Calculated properties

transition-state theory on rev-vdW-DF2//r2SCAN+rVV10 run on wurtzite CoO(0001) with 5.7 bridging OH per nm² (a model of cobalt's native oxide), reaction O-H* + HfCl4 → O-HfCl3* + HCl at a full inhibitor layer of butylphosphonic acid (bound by BuPO3H2 → PC4H10O3* + H*; 2.8 per nm²), less one molecule per cell,, 1.40 nm² cell, gas at 10 Pa (remark: not checked against measurements; a surface atom is drawn up, over an unknown barrier; from a constrained structure, not a true saddle; the separated products may be too high; this method nearly closes the oxide's gap; with estimated vibrations) finished: log10 of the net rate per site in s⁻¹, ignoring competing reactions (150 °C) = -4.3, log10 of the net rate per site in s⁻¹, ignoring competing reactions (250 °C) = -1.0, log10 of the net rate per site in s⁻¹, ignoring competing reactions (350 °C) = 1.3
transition-state theory on r2SCAN+rVV10 run on methylated amorphous SiO2 (a model of SiOCH), with 2.8 Si-CH3 and 1.4 OH per nm², carrying the product of Mo(CO)6 → Mo(CO)5* + CO, reaction Mo(CO)5* + H2 → Mo(CO)5(H2) (which leaves the surface), 1.45 nm² cell, gas at 10 Pa (remark: not checked against measurements; one patch of a glass that a learned potential made; the slab may have a lower form) finished: log10 of the net rate per site in s⁻¹, ignoring competing reactions (150 °C) = -1.3, log10 of the net rate per site in s⁻¹, ignoring competing reactions (250 °C) = -0.3, log10 of the net rate per site in s⁻¹, ignoring competing reactions (350 °C) = 0.5, log10 of the net rate per site in s⁻¹, ignoring competing reactions (450 °C) = 1.0
rev-vdW-DF2//r2SCAN+rVV10 run on amorphous MoO3 with 4.1 OH/nm² (model of the native oxide on Mo), reaction [C2H3O2]* + Ru(EtCp)2 → EtCp* + [C2H3O2]Ru(EtCp)* (Ru(EtCp)2 = bis(ethylcyclopentadienyl)ruthenium) at a full inhibitor layer of acetic acid (bound by AcOH + OH* → C2H3O2* + H2O; 4.1 per nm²), less one molecule per cell,, 1.46 nm² cell (remark: not checked against measurements; a structure isn't fully relaxed; one patch of a glass that a learned potential made; the reference layer relaxed to a lower form) finished: reaction energy (from the separated reactants to the adsorbed products) = 1.25 eV
transition-state theory on ωB97M-V//r2SCAN+rVV10 run on Al2O3 (amorphous, 7.2 surface F per nm²), reaction [C6H6N]H* + Ru(EtCp)2 → [C6H6N]Ru(EtCp)* + EtCpH (Ru(EtCp)2 = bis(ethylcyclopentadienyl)ruthenium) at a full inhibitor layer of aniline (bound by aniline → aniline*; 0.9 per nm²), 1.11 nm² cell, gas at 10 Pa (remark: not checked against measurements; an unconfirmed saddle; one patch of a glass that a learned potential made; the separated products may be too high; the slab has a lower form; with estimated vibrations) finished: log10 of the net rate per site in s⁻¹, ignoring competing reactions (150 °C) = -17.7, log10 of the net rate per site in s⁻¹, ignoring competing reactions (250 °C) = -14.4, log10 of the net rate per site in s⁻¹, ignoring competing reactions (350 °C) = -12.2
transition-state theory on optB88-vdW//r2SCAN+rVV10 run on clean Ru(0001), reaction C3H8ClSi* + H2O → SiMe3Cl + OH* at a full inhibitor layer of chlorotrimethylsilane (bound by SiMe3Cl → SiC3H8Cl* + ½ H2; 2.5 per nm²), 1.57 nm² cell, gas at 10 Pa (remark: r2SCAN+rVV10 missed its lab check on layers' densities and losses; a barrierless path may exist; a higher saddle may lie on the way; includes a rearrangement of the surface; other bonds change too; some of the layer's molecules broke further as it was packed) finished: Arrhenius activation energy of the reaction from the adsorbed state (250 °C) = 0.39 eV, log10 of the rate constant of the reaction from the adsorbed state in s⁻¹ (250 °C) = 8.8
transition-state theory on HSE06-D3(BJ)//r2SCAN+rVV10 run on GaN(0001) with 3/4 ML OH and 1/4 ML H2O on the top-layer Ga atoms, reaction O-H* + MoO2Cl2 → O-MoO2Cl* + HCl, 1.05 nm² cell, gas at 10 Pa (remark: r2SCAN+rVV10 missed its lab check on sticking probabilities; a lower path may exist; other bonds change too; the polar slab has an unscreened field; the slab has a lower form) finished: log10 of the reverse rate constant in s⁻¹ (250 °C) = 10.1, log10 of the reaction probability per collision (250 °C) = -1.2
rev-vdW-DF2//r2SCAN+rVV10 run on Cu2O(100) with 5.6 bridging OH per nm² (a model of copper's native oxide), carrying the product of O-H* + Ru(EtCp)(dmpd) → O-Ru(EtCp)* + Hdmpd, reaction Ru(EtCp)* + H2 → RuH(EtCp)* + H* (with that H on an atom that held the fragment), 1.43 nm² cell (remark: not checked against measurements; the precursor's own reaction is doubtful) finished: activation barrier (from the adsorbed state) = 1.00 eV, transition-state energy (relative to the separated reactants) = 0.91 eV, reaction energy (from the separated reactants to the adsorbed products, with the surface annealed) = -0.05 eV
transition-state theory on ωB97M-V//r2SCAN+rVV10 run on OH-terminated amorphous HfO2 (6.7 OH nm⁻²), Ge2H6 adsorbed, 1.19 nm² cell, gas at 10 Pa (remark: not checked against measurements; one patch of a glass that a learned potential made) finished: log10 of the equilibrium fractional coverage by the intact molecule, ignoring reactions (250 °C) = -5.6
transition-state theory on rev-vdW-DF2//r2SCAN+rVV10 run on clean W(110), tetrakis(dimethylamido)hafnium adsorbed on a full inhibitor layer of dichlorodimethylsilane (bound by SiMe2Cl2 → SiC2H6* + 2 Cl*; 2.0 per nm²), 1.48 nm² cell, gas at 10 Pa (remark: not checked against measurements; the inhibitors move aside, over an unknown barrier; with estimated vibrations) finished: log10 of the equilibrium fractional coverage by the intact molecule, ignoring reactions (250 °C) = -9.9
transition-state theory on optB88-vdW//r2SCAN+rVV10 run on β-Si3N4(0001) terminated with 6.0 Cl/nm² and 6.0 NH/nm², bis(cyclopentadienyl)ruthenium adsorbed, 1.50 nm² cell, gas at 10 Pa (remark: not checked against measurements) finished: log10 of the equilibrium fractional coverage by the intact molecule, ignoring reactions (250 °C) = -7.7
r2SCAN+rVV10 run on clean Mo(110), reaction [C6H13S]* + MoO2Cl2 → Cl* + [C6H13S]MoO2Cl* at a full inhibitor layer of hexanethiol (bound by HexSH → C6H13S* + ½ H2; 5.9 per nm²), less one molecule per cell,, 1.54 nm² cell (remark: not checked against measurements; other bonds change too; the reference layer relaxed to a lower form) finished: reaction energy (from the separated reactants to the adsorbed products) = -3.74 eV, reaction energy (from the separated reactants to the separated products) = 1.70 eV
HSE06-D3(BJ)//r2SCAN+rVV10 run on hydroxylated monoclinic ZrO2(-111), with 4.5 bridging OH per nm², carrying the product of Mo(PhEt)2 → Mo(PhEt)* + PhEt, reaction Mo(PhEt)* + H2 → MoH(PhEt·H)*, 1.33 nm² cell (remark: not checked against measurements; a lower path may exist; the precursor's own reaction is doubtful) finished: transition-state energy (relative to the separated reactants) = 0.26 eV
transition-state theory on r2SCAN+rVV10 run on pristine TiN(100), reaction RuO4 → RuO3* + O* at a full inhibitor layer of methanesulfonic acid (bound by MeSO3H → CH3SO3* + ½ H2; 5.6 per nm²), less one molecule per cell,, 1.78 nm² cell, gas at 10 Pa (remark: not checked against measurements; a higher saddle may lie on the way; no saddle was found; the products lie above the transition state; with estimated vibrations) finished: log10 of the forward rate per site in s⁻¹, ignoring the reverse reaction (250 °C) = -3.0
transition-state theory on r2SCAN+rVV10 run on clean Cu(111), reaction 2 CH3SO3* → C2H6SO3* + SO3* at a full inhibitor layer of methanesulfonic acid (bound by MeSO3H → CH3SO3* + ½ H2; 5.4 per nm²), 1.48 nm² cell (remark: this method missed its lab check on layers' densities and losses; faster ways of decomposing weren't searched; other bonds change too; the product can fall back, so it assumes a further step that takes 1 s; the products may lie far above their lowest places; with estimated vibrations) finished: log10 of the net rate per site in s⁻¹, ignoring competing reactions (150 °C) = -14.0, log10 of the net rate per site in s⁻¹, ignoring competing reactions (250 °C) = -11.3, log10 of the net rate per site in s⁻¹, ignoring competing reactions (350 °C) = -9.5, log10 of the net rate per site in s⁻¹, ignoring competing reactions (450 °C) = -8.2
r2SCAN+rVV10 run on OH-terminated disordered RuO2 layer on Ru(0001) at 3.8 OH/nm², modelling native ruthenium oxide, reaction C4H12NOSi* + H2 → C4H13NOSi + H* at a full inhibitor layer of bis(dimethylamino)dimethylsilane (bound by SiMe2(NMe2)2 + H* → SiC4H12N* + C2H7N; 1.9 per nm²), 1.57 nm² cell (remark: one patch of a glass that a learned potential made; the reference surface relaxed to a lower form; the surface rearranged as it relaxed) finished: H-O distance at the transition state (a bond that the reaction forms) = 2.19 Å, H-H distance at the transition state (a bond that the reaction breaks) = 0.76 Å, O-Ru distance at the transition state (a bond that the reaction breaks, shorter of two) = 1.95 Å, O-Ru distance at the transition state (a bond that the reaction breaks, longer of two) = 3.20 Å, lower bound on the transition state's imaginary frequency = 61 cm-1, zero-point correction to the transition-state energy (relative to the separated reactants) = 0.09 eV
r2SCAN+rVV10 run on clean Co(0001), inhibitor layer of trimethoxy(propyl)silane (bound by Si(nPr)(OMe)3 → SiC6H15O3* + ½ H2), 1.47 nm² cell (remark: this method missed its lab check on layers' densities and losses; a molecule has in effect broken) finished: saturation coverage (until sites run out or further molecules gain over 0.5 eV less than the first) = 1.4 molecules per nm²